When one In atom filling a single Si vacancy in the top atomic layer of the Si-terminated (111) facet of CoSi2 is calculated with BEEF-vdW on rescaled rev-vdW-DF2 geometries (remark: the same calculation in rev-vdW-DF2 missed its lab check on pure metals; the thin clean slab is slightly more stable with its upper planes slid), the substitution energy (In taken from gaseous InH3 minus 3/2 H2, Si returned to solid Si) is -1.76 eV and the segregation energy (from the like site 6.1 Å deep, negative if this site is favored) is -1.83 eV. We ran RPBE on rescaled rev-vdW-DF2 geometries on the Zn_Ti defect 1.8 Å beneath the Si-terminated (111) surface of C54-TiSi2 (cell edges a₀ < b₀ < c₀, Zn sits off the site in the optimized structure) (remark: the same calculation in rev-vdW-DF2 missed its lab check on pure metals; the clean surface is partly reconstructed) and found that its substitution energy (Zn taken from solid Zn, Ti returned to solid Ti) is 2.38 eV and its segregation energy (from the like site 4.7 Å deep, negative if this site is favored) is -0.92 eV. We ran RPBE on rescaled rev-vdW-DF2 geometries on the Si-terminated TaSi2(10-12) slab with Cl substituted at one Si site 0.4 Å below the surface (Cl shifts off the site during geometry optimization) (remark: the same calculation in rev-vdW-DF2 missed its lab check on pure metals) and found that its substitution energy (Cl taken from gaseous HCl minus ½ H2, Si returned to solid Si) is -0.61 eV and its segregation energy (from the like site 4.2 Å deep, negative if this site is favored) is -4.53 eV. When C in place of one Ni atom 3.4 Å below the ferromagnetic Ni(100) surface (C relaxes off the site) is calculated with RPBE on rescaled rev-vdW-DF2 geometries (remark: the same calculation in rev-vdW-DF2 missed its lab check on pure metals), the substitution energy (C taken from gaseous CH4 minus 2 H2, Ni returned to ferromagnetic solid Ni) is 3.35 eV and the segregation energy (from the like site 5.2 Å deep, negative if this site is favored) is 0.02 eV. We ran r²SCAN+rVV10 on rescaled rev-vdW-DF2 geometries on the H_Mo defect 3.1 Å beneath the Si-terminated surface of tetragonal MoSi2(112) (H sits at the side of the vacancy, whose formation is included) (remark: the same calculation in rev-vdW-DF2 missed its lab check on pure metals) and found that its substitution energy (H taken from gaseous ½ H2, Mo returned to solid Mo) is 3.65 eV and its segregation energy (from the like site 5.0 Å deep, negative if this site is favored) is -0.63 eV. When Ru-substituted Ir(111) (one host atom replaced in the top layer) is calculated with rev-vdW-DF2 (remark: this method missed its lab check on pure metals), the substitution energy (Ru taken from solid Ru, Ir returned to solid Ir) is 0.09 eV and the segregation energy (from the like site 4.4 Å deep, negative if this site is favored) is 0.26 eV. When W in place of one Mo atom in the top plane of the Mo(111) surface is calculated with r²SCAN+rVV10 on rescaled rev-vdW-DF2 geometries (remark: the same calculation in rev-vdW-DF2 missed its lab check on pure metals), the substitution energy (W taken from solid W, Mo returned to solid Mo) is 0.48 eV and the segregation energy (from the like site 5.2 Å deep, negative if this site is favored) is 0.45 eV. When one W atom filling a monovacancy 2.2 Å beneath the Rh(111) surface is calculated with r²SCAN+rVV10 on rescaled rev-vdW-DF2 geometries (remark: the same calculation in rev-vdW-DF2 missed its lab check on pure metals; the slab may have a lower magnetic state), the substitution energy (W taken from solid W, Rh returned to solid Rh) is -1.61 eV and the segregation energy (from the like site 4.3 Å deep, negative if this site is favored) is -0.53 eV. We ran r²SCAN+rVV10 on rescaled rev-vdW-DF2 geometries on one antimony atom incorporated on the nickel sublattice of NiAl at 4.2 Å below the Al/Ni-terminated (110) face (remark: the same calculation in rev-vdW-DF2 missed its lab check on pure metals) and found that its substitution energy (Sb taken from gaseous SbH3 minus 3/2 H2, Ni returned to ferromagnetic solid Ni) is 3.03 eV. When N substituting for one Si atom in the top layer of Si/Ti-terminated TiSi(210) (axes b < c < a) is calculated with RPBE on rescaled rev-vdW-DF2 geometries (remark: the same calculation in rev-vdW-DF2 missed its lab check on pure metals), the substitution energy (N taken from gaseous NH3 minus 3/2 H2, Si returned to solid Si) is 1.10 eV and the segregation energy (from the like site 5.0 Å deep, negative if this site is favored) is -0.72 eV. We ran rev-vdW-DF2 on Cu substituting for one Al atom in the top layer of Al/Sc-terminated Al3Sc(111) (remark: this method missed its lab check on pure metals) and found that its substitution energy (Cu taken from solid Cu, Al returned to solid Al) is 0.61 eV and its segregation energy (from the like site 4.9 Å deep, negative if this site is favored) is 0.31 eV. We ran BEEF-vdW on rescaled rev-vdW-DF2 geometries on Ge in place of one Ru atom 2.3 Å below the stepped Ru(10-15) surface (remark: the same calculation in rev-vdW-DF2 missed its lab check on pure metals) and found that its substitution energy (Ge taken from solid Ge, Ru returned to solid Ru) is -0.14 eV and its segregation energy (from the like site 3.9 Å deep, negative if this site is favored) is -0.32 eV.